Simulation summary

1. V_O–Cl complex near the a-SiO2/a-InGaZnO4 interface, model 2, 5.7 Å from interface 1 on the amorphous SiO2 side: hybrid DFT (HSE06) (remark: one site in one model; this method missed its lab check) isotropic Si-29 hyperfine coupling of the atom with the most spin (charge state 0) -1189.5 MHz
2. neutral O atom interacting with a neutral Tc atom in vacuum, Φ = V/V_C, with V_C the bare-nucleus Coulomb repulsion, lowest electronic state found: scalar-relativistic r2SCAN (remark: not checked against measurements; r2SCAN's free Tc atom has a configuration that isn't the lowest in CCSD(T)) screening function (1.4 Å apart) -0.000694, screening function (1.5 Å apart) -0.00130
3. gas-phase dissociation Pt(acac)2 → Pt(acac) + acac, acac: acetylacetonato: ωB97M-V//ωB97X-D3(BJ) (remark: not checked against measurements) bond dissociation energy at 0 K 4.74 eV
4. the gas-phase dissociation AgCl(NH3)⁺ → Ag(NH3)⁺ + Cl: ωB97M-V//ωB97X-D3(BJ) (remark: not checked against measurements) dissociation energy at 0 K 0.80 eV
5. amorphous TiO2 film surface with an areal OH density of 4.1/nm², reaction MoCl5 → MoCl4* + Cl* at a full inhibitor layer of acetylacetone (enol) (bound by Hacac + OH* → C5H7O2* + H2O; 2.0 per nm²), in-plane cell area 1.46 nm²: r2SCAN+rVV10 (remark: not checked against measurements; in the adsorbed product the ligand only bridges to the surface; one patch of a glass that a learned potential made) reaction energy (from the separated reactants to the adsorbed products) -1.24 eV
6. amorphous InGaZnO4, O atom (neighbours Ga at 1.86 Å (which has 4 O), Zn at 1.95 Å (4 O), In at 2.13 Å (6 O); 1.99 Å from the defect) at an O vacancy (charge +2; the missing O was bonded to 2 Ga and 1 Zn; nearest metals Ga at 2.1 Å, Zn at 2.2 Å, Ga at 2.6 Å, Zn at 3.0 Å and In at 3.2 Å): LAK ΔSCF on r2SCAN geometries (remark: not checked against measurements; a learned potential made the glass; without the cell's charged background, about 0.2 eV higher per unit of positive charge) core-level O 1s binding-energy shift (relative to its element's mean in the defect-free film) 0.31 eV
7. amorphous In-Zn-O (In:Zn = 1:1) containing one interstitial O2 molecule, at a site beside a void where it rests at charge 0 as a triplet O2 molecule, with O bonded to Zn at 2.39 Å, and O bonded to Zn at 2.46 Å: DD-PBE0 (remark: a learned potential made the glass; not checked against measurements, and a related check on crystals missed; one site in one model) transition level below conduction band (0/-1) 0.93 eV
8. adsorbate-free W(110), C atom (in C10H9ClHf; bonded to H, 2 C and Hf, and to W of the surface; one of 2 alike) of reacted HfCp2Cl2 (split into C10H9ClHf (on W), H (on W) and Cl (on W)), surface concentration Γ = 0.88 nm⁻²: r2SCAN on r2SCAN+rVV10 geometries (remark: other products may be lower) Bader charge of C (ground state) -0.32 e, Bader charge of C (with the core hole, counting its charge) -1.30 e, adsorbate's gain of Bader electrons with the core hole (which overstates the charge transfer) 0.76, range of the initial-state C 1s shifts over the like atoms (highest less lowest) 0.15 eV
9. cubic GaP, Mg replacing Ga (MgGa), net charge -1 per defect, number density 1 x 10^20/cm^3, scattering by free charge carriers excluded: PBEsol (partly with r2SCAN force constants) + T-matrix and Boltzmann transport (remark: the same calculation in r2SCAN missed its lab check on dopants that give free carriers; the defect's scattering is probably a little low) reduction of the lattice thermal conductivity at 300 K 46 %, added thermal resistivity at 300 K 8.7 m K/kW
10. an extra Cu atom in amorphous La2O3, charge +1, Fermi level at mid-gap, mean over cells' lowest sites: DFT (r2SCAN) (remark: not checked against measurements; a learned potential made the glass; the glass settled further in some cells) solution energy (against bulk Cu) 0.17 eV, solution energy (against a free Cu atom) -3.73 eV
11. MoS2 multilayer (N = 4) with the atomic-plane sequence AbA CaC AbA BcB, stacking listed bottom to top, anions in uppercase: optB86b-vdW (remark: not checked against measurements) spacing between the facing atomic planes of layers 1 and 2 (from the bottom) 3.037 Å, spacing between the facing atomic planes of layers 2 and 3 (from the bottom) 3.036 Å, spacing between the facing atomic planes of layers 3 and 4 (from the bottom) 3.037 Å
12. NiAl (space group Pm-3m, #221), suspended (111)-oriented film, 0.74 nm in thickness,, 9-atomic-layer slab, Al termination on both surfaces, ordered N overlayer adsorbed on the upper one at a coverage of 7.1 atoms/nm², 300 K, current ∥ [1-21]: RPBE on rescaled r2SCAN geometries (remark: not checked against measurements) ballistic conductance per width (Fermi level shifted by -0.2 eV) 4.72 G₀/nm, ballistic conductance per width (Fermi level shifted by -0.1 eV) 5.62 G₀/nm, ballistic conductance per width (Fermi level shifted by +0.1 eV) 4.88 G₀/nm, ballistic conductance per width (Fermi level shifted by +0.2 eV) 4.73 G₀/nm
13. β-Ga2O3, O–Al complex (O(i)–Al(Ga)), charge -1, spin 1/2, on the Ga site with 6 O at a mean 2.00 Å, about C1 symmetry, nucleus: O with 3 Ga at 1.87 to 1.93 Å and 1 O at 2.13 Å, 2.13 Å from the atom with the most spin: hybrid DFT (HSE06) (remark: this charge is never the stable one) principal ¹⁷O hyperfine value (smallest in size) -20.4 MHz, principal ¹⁷O hyperfine value (middle in size) -20.8 MHz, principal ¹⁷O hyperfine value (largest in size) -109 MHz, core-polarization part of the isotropic ¹⁷O hyperfine coupling 24.7 MHz
14. one Mn atom on free-standing monolayer 1H-MoTe2 with two Te vacancies, one in each face and as close as they can be, at the transition state for passing through: r2SCAN+rVV10 distance from the sheet's mid-plane 0.53 Å, Bader charge of Mn 0.35 e, Hirshfeld moment of Mn 3.39 μB, net spin moment 1 μB, shortest Mn-Mo distance 2.33 Å, shortest Mn-Te distance 2.74 Å
15. amorphous HfO2 film surface with an areal OH density of 6.7/nm², reaction [C5H7O2]* + Hf(MeCp)2Me(OMe) → Me* + [C5H7O2]Hf(MeCp)2(OMe)* (Hf(MeCp)2Me(OMe) = methoxo(methyl)bis(methylcyclopentadienyl)hafnium) at a full inhibitor layer of acetylacetone (enol) (bound by Hacac + OH* → C5H7O2* + H2O; 3.3 per nm²), supercell area 1.19 nm², p_gas = 10 Pa: transition-state theory on optB88-vdW//r2SCAN+rVV10 (remark: not checked against measurements; a product has no bond to the surface, and might desorb; an unconfirmed saddle; one patch of a glass that a learned potential made; the product can fall back, so it assumes a further step that takes 1 s; with estimated vibrations) log10 of the net rate per site in s⁻¹, ignoring competing reactions (150 °C) -18.2, log10 of the net rate per site in s⁻¹, ignoring competing reactions (250 °C) -15.8, log10 of the net rate per site in s⁻¹, ignoring competing reactions (350 °C) -15.8
16. diamond (C), substitutional O (OC), charge state 0, 2 unpaired spins, defect concentration 1e20 cm⁻³: HSE06 (partly with r2SCAN force constants) + T-matrix and Boltzmann transport (remark: the same calculation in r2SCAN missed its lab check; leaves out scattering by the defect's spin or reorientation; from a small supercell, whose images affect the defect strongly) mean phonon-defect scattering rate (4 THz) 0.27 ns⁻¹, mean phonon-defect scattering rate (6 THz) 1.6 ns⁻¹, mean phonon-defect scattering rate (8 THz) 6.5 ns⁻¹, mean phonon-defect scattering rate (12 THz) 120 ns⁻¹, mean phonon-defect scattering rate (16 THz) 150 ns⁻¹, mean phonon-defect scattering rate (24 THz) 110 ns⁻¹
17. H2O adsorbed on bare IrO2(110), coverage 0.83 per nm², intact: vdW-DF2 (remark: the same calculation in r2SCAN+rVV10 missed its lab check; the thin slab distorts) adsorption energy (negative if bound) -1.42 eV
18. neutral Mn atom interacting with a neutral Pt atom in vacuum, lowest-energy electronic solution found: scalar-relativistic r2SCAN highest occupied orbital energy (1.3 Å apart) -3.12 eV, highest occupied orbital energy (1.4 Å apart) -4.25 eV, highest occupied orbital energy (1.5 Å apart) -4.35 eV, highest occupied orbital energy (1.6 Å apart) -4.42 eV, highest occupied orbital energy (1.8 Å apart) -4.57 eV, highest occupied orbital energy (2 Å apart) -4.69 eV
19. conversion of HF and SiF2(NH2)2 to NH3 and SiF3(NH2) in an aqueous medium, un-ionized molecules at 1 M in pure water, without explicit solvation: ωB97M-V/SMD//B3LYP-D4 (remark: checked against only a few measurements; the continuum hydrates HF too weakly) Gibbs energy of reaction at 25 °C -63.4 kJ/mol, electronic energy of reaction -60.9 kJ/mol
20. Ta2N (space group P-31m), Au migration by the vacancy mechanism, on Ta's site, paired with a vacancy of Ta: PBEsol on r2SCAN geometries (remark: not checked against measurements; activation energies built on it missed their lab check) migration barrier (within the (001) plane) 4.13 eV, upper bound on the migration barrier (in all three dimensions) 4.18 eV, top of the highest hop in which the guest moves (above the lowest guest-vacancy pair) 2.06 eV
21. amorphous In-Ga-Zn oxide (In:Ga:Zn = 4:2:3), Zn atom (neighbours O at 1.92, 1.94 and 1.96 Å; H at 1.70 Å; nearest metal Ga at 2.95 Å; 1.7 Å from the defect) at an O vacancy holding one H (charge -1; as H on metal; the missing O was bonded to 2 In and 1 Zn; nearest metals In at 1.7 Å, In at 2.1 Å, Zn at 2.1 Å, In at 3.4 Å and In at 3.5 Å): LAK on r2SCAN geometries (remark: such values missed their lab check; a learned potential made the glass; metals trap two of the electrons, and in HSE06 such forms are almost never as stable as charge +1) quadrupole coupling C_Q of ⁶⁷Zn 24.8 MHz, field-gradient asymmetry η 0.67
22. Hf3AlN (space group Cmcm), r2SCAN structure, axes a < c < b: PBEsol + Boltzmann transport with a constant mean free path (remark: not checked against measurements) transverse orbital magnetoresistance Δρ/ρ (averaged over three axes, with field times mean free path at 100 T nm) 1.4 %, transverse orbital magnetoresistance Δρ/ρ (averaged over three axes, with field times mean free path at 1000 T nm) 46 %, longitudinal orbital magnetoresistance Δρ/ρ (averaged over three axes, with field times mean free path at 100 T nm) 0.61 %, longitudinal orbital magnetoresistance Δρ/ρ (averaged over three axes, with field times mean free path at 1000 T nm) 17 %
23. amorphous Si3N4 surface with 4.3 NH2 nm⁻² and 4.3 NH nm⁻², reaction N-H* + Hf(MeCp)2Me2 → N-Hf(MeCp)Me2* + MeCpH (Hf(MeCp)2Me2 = dimethylbis(methylcyclopentadienyl)hafnium), supercell area 2.33 nm², p_gas = 10 Pa: transition-state theory on HSE06-D3(BJ)//r2SCAN+rVV10 (remark: r2SCAN+rVV10 missed its lab check on sticking probabilities; its edge-sharing tetrahedra may be unusually reactive; one patch of a glass that a learned potential made; the slab has a lower form; with estimated vibrations) log10 of the net rate per site in s⁻¹, ignoring competing reactions (150 °C) -13.6, log10 of the net rate per site in s⁻¹, ignoring competing reactions (250 °C) -11.7, log10 of the net rate per site in s⁻¹, ignoring competing reactions (350 °C) -10.3, log10 of the net rate per site in s⁻¹, ignoring competing reactions (450 °C) -9.3
24. 4H-SiC (space group P63mc), interstitial F next to interstitial O, 4H polytype, charge +1, on the C site with 4 Si at 1.88 to 1.90 Å: DFT (r2SCAN) Bader charge of C (one atom 1.0 Å from the defect's centre) -0.26 e, Bader charge of Si (one atom 1.6 Å from the defect's centre) 2.82 e, Bader charge of Si (mean over 2 atoms 2.4 Å from the defect's centre) 2.75 e, Bader charge of C (mean over 2 atoms 2.5 Å from the defect's centre) -2.69 e, Bader charge of Si (one atom 2.7 Å from the defect's centre) 2.83 e, Bader charge of C (mean over 3 atoms 3.0 Å from the defect's centre) -2.70 e
25. bare Ru(0001), reaction HfCpCl3 → C5H4Cl3Hf* + H* (by C-H scission; HfCpCl3 = trichloro(cyclopentadienyl)hafnium) at a full inhibitor layer of acetic acid (bound by AcOH → C2H3O2* + ½ H2; 7.6 per nm²), 1.57 nm² cell, gas at 10 Pa: transition-state theory on r2SCAN+rVV10 (remark: not checked against measurements; a surface atom is drawn up, over an unknown barrier; from a constrained structure, not a true saddle; the inhibitors move aside, over an unknown barrier; with estimated vibrations) log10 of the prefactor of the reaction from the adsorbed state in s⁻¹ (250 °C) 12.0, log10 of the rate constant of the reaction from the adsorbed state in s⁻¹ (250 °C) -49.3
26. ZrO2:(Lu,Ta) in the polar Pca2₁ phase, on 3.12% and 3.12% of cation sites respectively, zero stress, single Zr30LuTaO64 SQS, homogeneous polarization switching via the tetragonal phase: DFT (PBEsol) (remark: the same calculation in r2SCAN+rVV10 missed its lab check; real films switch at far lower fields) intrinsic coercive field from the path's steepest slope (forward) 11.2 MV/cm, intrinsic coercive field from the path's steepest slope (backward) 10.8 MV/cm
27. an isolated pair of neutral O and As atoms, lowest electronic state found, head-on collision, by centre-of-mass energy: scalar-relativistic PBE0 (remark: not checked against measurements) distance of closest approach (at 1000 eV) 0.4038 Å, distance of closest approach (at 3000 eV) 0.2593 Å
28. α-cristobalite SiO2(101) with 4.9 single silanols per nm², band of the Si-O stretch of OH bonded to Hf and Si (mixed with the motion of the slab's own bonds; one mode per cell) at the reacting site after the step O-H* + Hf(NEtMe)4 → O-Hf(NEtMe)3* + HNEtMe, 1.6 nm² cell: rev-vdW-DF2 (remark: the product may have lower forms) mean length of the stretching bonds 1.664 Å
29. a-InZnO (In:Zn = 2:1), O atom (bonded to 3 In; to 4 In without the defect; 3.12 Å from the defect) at an O vacancy holding one H (charge +1; as H on metal; the missing O was bonded to 4 In; nearest metals In at 2.1 Å, In at 2.2 Å, In at 2.6 Å, In at 3.0 Å and In at 3.5 Å): DFT (r2SCAN) (remark: such values missed their lab check; a learned potential made the glass; the sign means little, as η is near 1) quadrupole coupling C_Q of ¹⁷O 3.06 MHz, field-gradient asymmetry η 0.97
30. XeF2 adsorbed on hydroxylated hexagonal La2O3(0001), with 10.0 OH per nm², coverage 0.83 per nm², intact: HSE06-D3//r2SCAN+rVV10 (remark: not checked against measurements; one of several forms of this termination; the surface is metastable, as it has a lower form; at best metastable, as a reacted form is lower in r2SCAN+rVV10) adsorption energy (negative if bound) -0.48 eV
31. gaseous IrI: ωB97M-V//PBE0-D3(BJ) (remark: spin-orbit coupling is treated only roughly) ground-state spin multiplicity 3
32. a free-standing (110) film of 8 cation layers cut from polar orthorhombic (Pca21) ZrO2, polar axis c, at -1.5% biaxial strain, bare: one-shot HSE06 on r2SCAN+rVV10 orbitals and geometries (remark: not checked against measurements; the k-mesh can miss a band edge) electron affinity (from the bulk band edge, mean of both faces) 1.19 eV